Calculated properties

crystal & symmetry & method & mean atoms-in-molecules (AIM) charge on Cu [e] & mean atoms-in-molecules (AIM) charge on Mg [e] & mean atoms-in-molecules (AIM) charge on Ge [e] & mean atoms-in-molecules (AIM) charge on O [e] \\
\hline
MgCuGeO4 & Imma, orthorhombic & r2SCAN+U & 1.21 & 1.75 & 2.51 & -1.37 \\